Computed values

According to WC, a free-standing 2D crystal of GeBi₂Te₄ has a valence band maximum below the vacuum level of 5.1 eV. Experimentally, TiRu (B2, Pm-3m) at ambient pressure has a band gap of 0 eV (a metal, no gap). According to PBEsol, B2 TiRu [Pm-3m] (at 3 GPa) has a calculated bandgap of 0.0 eV. At the AM05 level, Ca3MgF8 [Cmmm] shows a V/N of 13 A^3/atom. At the r2SCAN level, a free-standing 2D crystal of TaS₂ (tantalum disulfide) (isotropic in-plane strain of -0.8%) shows an E_vac − EF of 6.1 eV. At the PBE+D3(BJ) level, ordered Ti₀.₅Zr₀.₅S₂ [P3̄m1] shows a V/N of 20 A^3/atom. According to r2SCAN, CuLi₂Sb [Fm3̄m] (lattice parameters set to NaLi₂Sb values) has a total magnetic moment per atom of 0.0 μB per atom. According to PBE, GeSi5N8 [I-4] (+0.8% biaxial strain in the (001) plane) has a strain perpendicular to the (001) plane of -0.838 %. According to PBE, B1 calcium selenide has a reciprocal of the direction-averaged inverse hole effective mass of 0.406 m₀. At the MACE-MPA-0 (machine-learned potential) level, HfZrCN [P2/m] (uniaxial [001] strain of -1%) shows a strain energy per atom of 1.690 meV atom⁻¹ and a uniaxial normal stress (compression negative) of -4.423 GPa. At the PET-OMat-S (machine-learned potential) level, In₆N₅P [P3m1] shows a V/N of 18 A^3/atom. At the PET-OMAD-S (machine-learned potential) level, ZrTi2N3 [P2/m] shows a V/N of 10 A^3/atom. At the LDA level, BAs (boron arsenide) [P6₃/mmc] (ε_biax = -0.5% in the (0001) plane) shows a frequency of the lowest Γ-point optical mode (negative values denote imaginary frequencies) of 22.78 1/cm.